Calculated properties

- zinc-blende GaP [F-43m], N on P's site next to interstitial H, charge 0, spin 1/2, about C3v symmetry: r2SCAN on HSE06 geometries integrated spin density summed over all Ga sites 0.46 electrons, integrated spin density summed over all H sites 0.20 electrons, integrated spin density summed over all N sites 0.09 electrons, integrated spin density summed over all P sites 0.26 electrons